DFT results

According to transition-state theory on r²SCAN+rVV10, the reaction SiH4(g) + H* → SiH3* + H2(g) (exchange with a surface group; the molecule's Si atom gives one of its own H atoms to the leaving group, and takes the surface's) at a surface Si atom on hydrogen-passivated silicon (001) 2×1 surface at −1.5% strain parallel to the surface (lateral cell area of 2.29 nm²) (remark: not checked against measurements) has a log10 of the rate of crossing the barrier in s⁻¹ (from the gas at 1 Torr, per free site, 400 °C) of -11.2, a log10 of the rate of crossing the barrier in s⁻¹ (from the gas at 1 Torr, per free site, 600 °C) of -7.2, a log10 of the rate of crossing the barrier in s⁻¹ (from the gas at 1 Torr, per free site, 800 °C) of -4.7 and a log10 of the rate of crossing the barrier in s⁻¹ (from the gas at 1 Torr, per free site, 1000 °C) of -3.0.
At the transition-state theory on r²SCAN+rVV10 level, the etch step (*O)SiF3 + HCl(g) → *OH + SiClF3(g) (HCl breaking the last Si-O back bond; once the site has reacted with 1 HF) on amorphous SiO2 surface with 4.1 fluorine atoms per square nanometer (scission of the 1.61 Å bond at the Si with starting bonds Si-F 1.56, 1.57, 1.57 Å and Si-O 1.61 Å, in-plane cell area 1.45 nm²) (remark: this method missed its lab check on barriers; one patch of a glass that a learned potential made; one site of one small amorphous model; the surface is metastable, as it has a lower form) shows a log10 of the rate of crossing the barrier in s⁻¹ (from the gas at 1 Torr, per free site, 25 °C) of -16.0, a log10 of the rate of crossing the barrier in s⁻¹ (from the gas at 1 Torr, per free site, 250 °C) of -8.1, a log10 of the rate of crossing the barrier in s⁻¹ (from the gas at 1 Torr, per free site, 600 °C) of -3.9, a log10 of the rate constant of crossing the barrier in s⁻¹ (from the adsorbed state, 25 °C) of -9.7 and a log10 of the rate constant of crossing the barrier in s⁻¹ (from the adsorbed state, 250 °C) of -0.8.